Formula  Case  Theory  Remark  Minimum segregation energy over all sites, relative to the most stable bulk Cu site (negative if bound) [eV]
C at the Σ5 (210)[001] symmetric tilt grain boundary in fcc Cu  1.17 solute atoms per nm²  r2SCAN meta-GGA  this method missed its lab check  -0.82